BaSrCa2Ti4O12 (space group I4/mmm) was studied in GGA-PBEsol (remark: doubtful: it includes the strain energy of another functional's geometry), where its ΔH_mix relative to BaCaTi₂O₆ (P4/mmm) and SrCaTi₂O₆ (P4/mmm) equals 2.323 meV per atom.